First-principles data

| formula | symmetry | case | method | calculated bandgap [eV] |
|---|---|---|---|---|
| LiGeBr3 | R3c | - | DD-RSH-CAM with spin-orbit coupling | 4.33 |
| SnPO3F | R3 | - | HSE06 | 5.27 |
| CuBe2GaSe4 | I-4 | - | HSE06 | 2.49 |
| NaAsTe2 | R-3m | - | HSE06 | 1.21 |
| Na2PbS2 | P-3m1 | - | DD-r²SCANH with spin-orbit coupling | 2.53 |
| TlLuSe2 | R-3m | - | HSE06 | 1.50 |
| GaSbO4 | Cmmm | start: r²SCAN | GW (G0W0@r²SCAN) | 3.64 |
| ZrTiS4 | P2/m | - | HSE06 | 1.19 |